First-principles data

The (131) surface of NbMoB (Cmcm) was studied in GGA-PBEsol, where its surface energy equals 3.37 J/m2.
Within r2SCAN+U, a MnRh₂O₄(100) slab (Fd-3m, no. 227) is found to have a surface energy of 1.60 J/m2.
Within r2SCAN meta-GGA, an Y₂MgGe₂(301) slab (P4/mbm, no. 127) is found to have a surface energy of 1.32 J/m2.
Within r2SCAN meta-GGA, a Nb₃Si(231) slab (I-4, no. 82) is found to have a surface energy of 2.46 J/m2.